## reaction Si2H6* → 2 SiH3* on Rh(111) precovered with 2.5 Me-amd per nm², 1.57 nm² cell, Me-amd: N,N'-dimethylacetamidinate
optB88-vdW//rev-vdW-DF2 results
remark: the same calculation in rev-vdW-DF2 missed its lab check on clean surfaces' barriers; the path may rise further; only an estimate, as no saddle converged; further bonds break past the saddle
E_TS relative to the gas-phase reactant: -0.35 eV

## HCOOH(ads) → CHOH(ads) + O(ads) on Ru(10-15) at a C2H5 precoverage of 5.9 nm⁻², periodic surface cell of 1.35 square nanometres
optB88-vdW//rev-vdW-DF2 results
remark: the same calculation in rev-vdW-DF2 missed its lab check on clean surfaces' barriers; the layer has a lower arrangement that the search missed; the layer rearranges into a higher form than its reference, and a lower one may exist; the search may have missed a lower arrangement of the layer
E_TS relative to the gas-phase reactant: 0.57 eV
TS energy shift, covered minus clean surface, gas-referenced: 1.11 eV

## the reaction SiH3Cl* → SiH3* + Cl* on Si-terminated tetragonal MoSi2(112) precovered with 16.9 F per nm², 1.24 nm² cell
r2SCAN+rVV10//rev-vdW-DF2 results
remark: the same calculation in rev-vdW-DF2 missed its lab check on clean surfaces' barriers; the layer has a lower arrangement that the search missed; the surface itself rearranges; may include a further rebuilding of the surface
E_TS relative to the gas-phase reactant: 2.44 eV
TS energy shift, covered minus clean surface, gas-referenced: 2.38 eV

## WBr5(a) → WBr4(a) + Br(a) on Si-terminated t-WSi2(112) predosed to a coverage of 6.4 Cl atoms/nm², periodic surface cell of 1.24 square nanometres
rev-vdW-DF2 results
remark: this method missed its lab check on clean surfaces' barriers; the layer has a lower arrangement that the search missed; the surface itself rearranges; the layer rearranges into a higher form than its reference, and a lower one may exist; may include a further rebuilding of the surface; any barrier to entering the layer is left out
E_TS relative to the gas-phase reactant: -0.50 eV